DFT results

Task: estimate the GGA-PBEsol result for YLaSiGeO7 (P1).
Answer: volume per atom 14 A^3/atom

Q: What does WC give for NiPdMn2 (I4/mmm) (remark: not the ground state)?
A: The net magnetic moment μ is 2.2 μB/atom.

Task: estimate the DFT-LDA result for a neutral S vacancy (site 1 of 3) in Ti2S3Se (P3m1) (24-atom cell) (remark: doubtful).
Answer: density of states N(E) averaged over approximately EF ± 0.4 eV 0.465 states/eV per atom

Q: What does MACE-MPA-0 (machine-learned potential) give for BiAs3Al4O12 (R3m)?
A: The c11 is 241.7 GPa, the c12 is 103.6 GPa, the c13 is 16.74 GPa, the c33 is 147.5 GPa, the c44 is 5.64 GPa and the maximum zone-centre phonon frequency ω_max of the modelled cell is 729.2 1/cm.

Q: What does BLYP give for a neutral Na vacancy defect (Vac_Na) in O3-NaScO2 (28 atoms per supercell)?
A: The calculated widest band gap in the vicinity of the Fermi level is 4.201 eV and the calculated gap between the highest occupied and lowest unoccupied levels is 0.000 eV.

Q: What does GGA-PBEsol give for NbRu3Al2 (Cmmm)?
A: The unit-cell parameter a is 4.286 Å, the b lattice parameter is 12.73 Å, the lattice parameter c is 3.072 Å, the crystallographic density Dx is 8.916 g cm⁻³, the mean nearest-neighbour (NN) spacing is 2.609 Å and the minimum distance between any two atoms is 2.600 Å.

Q: What does SevenNet-0 (machine-learned potential) give for a neutral interstitial Li atom (Li_i) in 4H-Ge (P63/mmc) (32-atom supercell, referenced to the pure elements)?
A: The defect formation enthalpy ΔHf is -0.5 eV.

Task: estimate the r2SCAN meta-GGA result for the (0001) surface of ScSn3 (P63/mmc) (5.6 Å film) (remark: doubtful).
Answer: density of states N(E) averaged over approximately EF ± 0.2 eV 0.501 states/eV per atom